Simulation summary

LDA+U run on MnCl3 (R-3, rhombohedral) finished: magnetic moment = 1.00 Bohr magnetons per atom